Computed values

At the DFT (LDA) level, B at the C position (BC) in otavite (CdCO3) [R-3c, No. 167] (12.5% B) (remark: doubtful) shows a net spin magnetic moment per cell of 0.943 μ_B.

At the DFT (r2SCAN) level, neutral antisite Bi on the S sublattice (BiS) in KBiS2 [R-3m, No. 166] (28-atom cell) shows a net spin magnetic moment per cell of 1 μ_B and a maximum spin magnetic moment on a single atom of 0.246 μ_B.

At the DFT (PBE) level, Cl at the O position (Cl(O)) (site 4 of 4) in ordered Ta0.5Nb0.5VO5 [P4, No. 75] (1 in 20) (remark: doubtful: the moment doesn't fit the electron count, so bands are partly filled on this k-mesh) shows a net spin magnetic moment per cell of 0.778 μ_B and a maximum spin magnetic moment on a single atom of 0.207 μ_B.

According to BLYP, Cu at the Zn position (CuZn) in Na2ZnGeO4 [C2/m, No. 12] (1 in 4) has a net spin magnetic moment per cell of 1 μ_B and a maximum spin magnetic moment on a single atom of 0.548 μ_B.

According to PBE+D4, neutral antisite Hg on the Bi sublattice (HgBi) in K2Hg2BiSb [P-6m2, No. 187] (24-atom cell) (remark: doubtful) has a net spin magnetic moment per cell of 0.000 μ_B and a maximum spin magnetic moment on a single atom of 0.000 μ_B.

According to hybrid DFT (HSE06), Si at the As position (SiAs) in ordered In2.5Ga0.5N2As [P31m, No. 157] (1 in 6) (remark: doubtful) has a net spin magnetic moment per cell of 1 μ_B.

According to hybrid DFT (HSE06), a neutral vacancy on the Si sublattice (VSi) (site 8 of 8) in GeSi2 [Cm, No. 8] (36-atom cell) has a net spin magnetic moment per cell of 0.000 μ_B and a maximum spin magnetic moment on a single atom of 0.000 μ_B.

According to PBE+D3(BJ), Zn at the Al position (ZnAl) in AlCl3 [C2/m, No. 12] (under -1.5% of biaxial strain in the (001) plane, 12.5% Zn) has a net spin magnetic moment per cell of 1 μ_B and a maximum spin magnetic moment on a single atom of 0.050 μ_B.